According to HSEsol+SOC, a thin film exposing the (11-20) face of PtY2Te (roughly 10 angstroms thick, using the ordered phase's crystallographic axes, outermost platinum atoms replaced by iridium) has a density of electronic states g(E) within roughly 0.2 eV on either side of the Fermi level of 0.484 states/eV per atom. According to r²SCAN, CuY2Mg2 [Ibam] has a density of electronic states g(E) within roughly 0.2 eV on either side of the Fermi level of 0.729 states/eV per atom. According to HSE06, C54-TiSi2 has a density of electronic states g(E) within roughly 0.2 eV on either side of the Fermi level of 0.287 states/eV per atom. According to LDA, the (11-20) surface of SrZrPI [R3m] (6.1 Å film) has a density of electronic states g(E) within roughly 0.2 eV on either side of the Fermi level of 0.710 states/eV per atom. According to optPBE-vdW, a thin film exposing the (11-20) face of SnAuPdSb (≈8 Å thick, Sn → Si substitution at the outermost Sn sites) has a density of electronic states g(E) within roughly 0.2 eV on either side of the Fermi level of 0.386 states/eV per atom. At the r2SCAN+rVV10 level, a (10-10)-oriented surface of Co4WTa [P6_3mc] (4.0-Å-thick slab) shows a density of electronic states g(E) within roughly 0.2 eV on either side of the Fermi level of 0.804 states/eV per atom, a DOS spin polarization near E_F of -25.66 % and a largest single-site spin moment (m_max) of 1.905 μ_B. At the r²SCAN level, a (11-20)-oriented surface of InCuAgPd2 [R3m] (7.2-Å-thick slab) (remark: doubtful) shows a density of electronic states g(E) within roughly 0.2 eV on either side of the Fermi level of 0.454 states/eV per atom. According to HSE06, a (11-20)-oriented surface of Ru3Mo2W [P-6m2] (4.1-Å-thick slab) has a density of electronic states g(E) within roughly 0.2 eV on either side of the Fermi level of 0.645 states/eV per atom. According to HSE06, a (010)-oriented surface of ZrScSr2O6 [P2_1/c] (5.8-Å-thick slab) has a density of electronic states g(E) within roughly 0.2 eV on either side of the Fermi level of 0.744 states/eV per atom. At the HSE06 level, a thin film exposing the (010) face of CuAl (roughly 8 angstroms thick, using the ordered phase's crystallographic axes, outermost aluminum atoms replaced by indium) shows a density of electronic states g(E) within roughly 0.2 eV on either side of the Fermi level of 0.322 states/eV per atom. At the rev-vdW-DF2 level, a (001)-oriented surface of Nb2Ta [I4/mmm] (4.9-Å-thick slab) shows a density of electronic states g(E) within roughly 0.2 eV on either side of the Fermi level of 0.959 states/eV per atom. At the GGA-PBEsol level, the (11-20) surface of TaVCrC2 [R3m] (5.9 Å film) shows a density of electronic states g(E) within roughly 0.2 eV on either side of the Fermi level of 0.810 states/eV per atom and a DOS spin polarization near E_F of 13.88 %. According to r2SCAN+SOC, a (010)-oriented surface of Sc6SiSe3S2 [C2/m] (16.8-Å-thick slab) has a density of electronic states g(E) within roughly 0.2 eV on either side of the Fermi level of 0.520 states/eV per atom. At the GGA-PBEsol level, a (110) film of LaYInGa (about 8 Å thick, with Tl for the outermost In) shows a density of electronic states g(E) within roughly 0.2 eV on either side of the Fermi level of 1.244 states/eV per atom. At the GGA-PBEsol level, a (101) film of Mg5Zr4 (about 8 Å thick ({103} on the underlying tetragonal axes)) shows a density of electronic states g(E) within roughly 0.2 eV on either side of the Fermi level of 1.120 states/eV per atom. At the GGA-PBEsol level, a (11-20)-oriented surface of ordered HfAs0.5P0.5 [P6_3/mmc] (3.7-Å-thick slab) shows a density of electronic states g(E) within roughly 0.2 eV on either side of the Fermi level of 0.494 states/eV per atom. At the r²SCAN level, a (110)-oriented surface of Cr3W2V [P4/mmm] (6.3-Å-thick slab) shows a density of electronic states g(E) within roughly 0.2 eV on either side of the Fermi level of 1.122 states/eV per atom. At the r²SCAN level, Ag7Cu2 [P-3m1] shows a density of electronic states g(E) within roughly 0.2 eV on either side of the Fermi level of 0.265 states/eV per atom. According to LDA, the (010) surface of In2AlN2P [Imm2] (5.0 Å film) has a density of electronic states g(E) within roughly 0.2 eV on either side of the Fermi level of 0.208 states/eV per atom. According to HSE06, the (110) surface of Zr4Zn3Al [P4/mmm] (8.6 Å film) has a density of electronic states g(E) within roughly 0.2 eV on either side of the Fermi level of 0.709 states/eV per atom. At the r²SCAN level, a thin film exposing the (001) face of In2Ag3Au4 (roughly 8 angstroms thick, using the ordered phase's crystallographic axes, outermost silver atoms replaced by copper) shows a density of electronic states g(E) within roughly 0.2 eV on either side of the Fermi level of 0.283 states/eV per atom. At the r2SCAN+SOC level, a (11-20)-oriented surface of Bi2PtSe [R-3m] (4.0-Å-thick slab) shows a density of electronic states g(E) within roughly 0.2 eV on either side of the Fermi level of 0.267 states/eV per atom. At the r²SCAN level, PuIn [P4/mmm] shows a density of electronic states g(E) within roughly 0.2 eV on either side of the Fermi level of 1.814 states/eV per atom, a Fermi velocity averaged over the Fermi surface of 2.220 10⁵ m/s, a DOS spin polarization near E_F of 76.42 % and a largest single-site spin moment (m_max) of 5.403 μ_B. At the mBEEF level, a (11-20)-oriented surface of ZrHfN [P3m1] (14.5-Å-thick slab) shows a density of electronic states g(E) within roughly 0.2 eV on either side of the Fermi level of 0.684 states/eV per atom.